1. Rb3BiV2O8 (No. 164): r²SCAN m_e* (DOS) 9.3 m0, conduction-band effective DOS at 300 K 7.1e+20 cm^-3, energy separation between the two lowest conduction bands 0.00 eV, effective mass (holes) 12 m0, DOS effective mass m*_DOS (holes) 12 m0, valence-band effective DOS at 300 K 1e+21 cm^-3